At the B2GP-PLYP-D3(BJ)//ωB97X-D3(BJ) level, the gas-phase dissociation SnMe2Et → SnMe2 + C2H5 (remark: not checked against measurements) shows a bond dissociation energy at 0 K of 1.42 eV.

According to ωB97M-V//ωB97X-D3(BJ), the gas-phase dissociation SnMeBr3 → SnMeBr2 + Br (remark: not checked against measurements) has a bond dissociation energy at 0 K of 3.13 eV.

According to PBE0-D3(BJ)//ωB97X-D3(BJ), the gas-phase dissociation ZrCl3(SMe) → ZrCl3 + SMe (remark: not checked against measurements) has a bond dissociation energy at 0 K of 3.53 eV.

At the PBE0-D3(BJ)//ωB97X-D3(BJ) level, the gas-phase dissociation ReMe3 → ReMe2 + CH3 (remark: not checked against measurements) shows a bond dissociation energy at 0 K of 2.68 eV.

At the B2GP-PLYP-D3(BJ)//ωB97X-D3(BJ) level, the gas-phase dissociation Ru(C4H6)(CO) → Ru(CO) + 1,3-C4H6 (ligand: butadiene) (remark: not checked against measurements) shows a bond dissociation energy at 0 K of 2.83 eV.

At the ωB97M-V//ωB97X-D3(BJ) level, the gas-phase dissociation Ta(O)H(OiPr)2 → Ta(O)H(OiPr) + OiPr (remark: not checked against measurements) shows a bond dissociation energy at 0 K of 5.43 eV.

According to B2GP-PLYP-D3(BJ)//ωB97X-D3(BJ), the gas-phase dissociation SiMe3(NMe2) → SiMe3 + NMe2 (remark: not checked against measurements) has a bond dissociation energy at 0 K of 4.04 eV.

At the CCSD(T)//ωB97X-D3(BJ) level, the Ir(CO)₂ + CO dissociation channel of the isolated Ir(CO)₃ molecule (remark: not checked against measurements) shows a bond dissociation energy at 0 K of 1.32 eV.

At the PBE0-D3(BJ)//ωB97X-D3(BJ) level, the gas-phase dissociation HfCl(NH3) → Hf(NH3) + Cl (remark: not checked against measurements) shows a bond dissociation energy at 0 K of 5.52 eV.

According to B2GP-PLYP-D3(BJ)//ωB97X-D3(BJ), the gas-phase dissociation Si(vinyl)F → Si(vinyl) + F (remark: not checked against measurements) has a bond dissociation energy at 0 K of 6.27 eV.

According to ωB97M-V//ωB97X-D3(BJ), the gas-phase dissociation WOCl4(SMe2) → WOCl4 + Me2S (remark: not checked against measurements) has a bond dissociation energy at 0 K of 0.74 eV.

At the PBE0-D3(BJ)//ωB97X-D3(BJ) level, the gas-phase dissociation ZnH(NHtBu) → Zn(NHtBu) + H (remark: not checked against measurements) shows a bond dissociation energy at 0 K of 3.34 eV.

At the B2GP-PLYP-D3(BJ)//ωB97X-D3(BJ) level, the gas-phase dissociation GaBr3(NCMe) → GaBr2(NCMe) + Br (NCMe: acetonitrile) (remark: not checked against measurements) shows a bond dissociation energy at 0 K of 3.81 eV.

According to CCSD(T)//ωB97X-D3(BJ), the gas-phase dissociation SiMe2(OH) → SiMe2 + OH (remark: not checked against measurements) has a bond dissociation energy at 0 K of 4.29 eV.

At the B2GP-PLYP-D3(BJ)//ωB97X-D3(BJ) level, the gas-phase dissociation InHMeCl → InHMe + Cl (remark: not checked against measurements) shows a bond dissociation energy at 0 K of 4.24 eV.

At the PBE0-D3(BJ)//ωB97X-D3(BJ) level, the gas-phase dissociation Ga(EtCp)Me → GaMe + EtCp (remark: not checked against measurements) shows a bond dissociation energy at 0 K of 1.24 eV.

According to r2SCAN-D4//ωB97X-D3(BJ), the gas-phase dissociation Hthd → thd + H (parent molecule: 2,2,6,6-tetramethyl-3,5-heptanedione (enol), thd: the neutral radical of the 2,2,6,6-tetramethyl-3,5-heptanedionato ligand) (remark: not checked against measurements) has a bond dissociation energy at 0 K of 4.06 eV.

According to CCSD(T)//ωB97X-D3(BJ), Cl atom loss from gaseous AlCl₂(OH) to form AlCl(OH) (remark: not checked against measurements) has a bond dissociation energy at 0 K of 5.04 eV.

According to ωB97M-V//ωB97X-D3(BJ), O atom loss from gaseous ReO₃(OH) to form ReO₂(OH) (remark: not checked against measurements) has a bond dissociation energy at 0 K of 5.63 eV.

According to ωB97M-V//ωB97X-D3(BJ), the separation of gas-phase Ga(SH) into neutral Ga and SH fragments (remark: not checked against measurements) has a bond dissociation energy at 0 K of 3.53 eV.

At the B2GP-PLYP-D3(BJ)//ωB97X-D3(BJ) level, the dissociation of gaseous CH₂FCH=CH₂ into CH₂FCHCH and H (parent molecule: 3-fluoropropene) (remark: not checked against measurements) shows a bond dissociation energy at 0 K of 4.69 eV.

At the PBE0-D3(BJ)//ωB97X-D3(BJ) level, the gas-phase dissociation BH3(PMe3) → BH2(PMe3) + H (remark: not checked against measurements) shows a bond dissociation energy at 0 K of 3.80 eV.

At the B2GP-PLYP-D3(BJ)//ωB97X-D3(BJ) level, the separation of gas-phase In(OSiH₃) into neutral In and SiH₃O fragments (remark: not checked against measurements) shows a bond dissociation energy at 0 K of 4.54 eV.

According to CCSD(T)//ωB97X-D3(BJ), the gas-phase dissociation BCl(OtBu) → BCl + OtBu (remark: not checked against measurements) has a bond dissociation energy at 0 K of 4.13 eV.

At the CCSD(T)//ωB97X-D3(BJ) level, Br atom loss from gaseous IrBr(CO) to form Ir(CO) (remark: not checked against measurements) shows a bond dissociation energy at 0 K of 2.76 eV.

At the r2SCAN-D4//ωB97X-D3(BJ) level, the gas-phase dissociation TiCp2Me2 → TiCp2Me + CH3 (remark: not checked against measurements) shows a bond dissociation energy at 0 K of 1.68 eV.

At the PBE0-D3(BJ)//ωB97X-D3(BJ) level, F atom loss from gaseous TaFCl₃ to form TaCl₃ (remark: not checked against measurements; a ground state's spin is unsure) shows a bond dissociation energy at 0 K of 5.82 eV.

According to B2GP-PLYP-D3(BJ)//ωB97X-D3(BJ), the gas-phase dissociation NEtMe → MeN=CH2 + CH3 (parent molecule: ethylmethylaminyl radical) (remark: not checked against measurements) has a bond dissociation energy at 0 K of 0.95 eV.

At the B2GP-PLYP-D3(BJ)//ωB97X-D3(BJ) level, H atom loss from gaseous HC₃N to form NCCC (parent molecule: cyanoacetylene) (remark: not checked against measurements; spin-contaminated) shows a bond dissociation energy at 0 K of 5.92 eV.

At the CCSD(T)//ωB97X-D3(BJ) level, the gas-phase dissociation SnH(vinyl) → SnH + C2H3 (remark: not checked against measurements) shows a bond dissociation energy at 0 K of 2.73 eV.

According to r2SCAN-D4//ωB97X-D3(BJ), the gas-phase dissociation RhMe(CO)2 → RhMe(CO) + CO (remark: not checked against measurements) has a bond dissociation energy at 0 K of 1.75 eV.

According to r2SCAN-D4//ωB97X-D3(BJ), the gas-phase dissociation GeMe(NH2) → Ge(NH2) + CH3 (remark: not checked against measurements) has a bond dissociation energy at 0 K of 2.54 eV.